First-principles data

DFT (r2SCAN) gives Ca₃N₆Pu₂Y [C2/m] a nearest-neighbour Pu–N distance of 2.25 Å, a nearest-neighbour Y–N distance of 2.41 Å and a nearest-neighbour Ca–N distance of 2.51 Å. DFT (r2SCAN) predicts that Sc3Zn3In2 [Cmcm] has a Sc 3d projected DOS at the Fermi level (states/eV per Sc atom) of 1.29, a Zn 3d projected DOS at the Fermi level (states/eV per Zn atom) of 0.017, an In 5s projected DOS at the Fermi level (states/eV per In atom) of 0.020 and an In 5p projected DOS at the Fermi level (states/eV per In atom) of 0.33.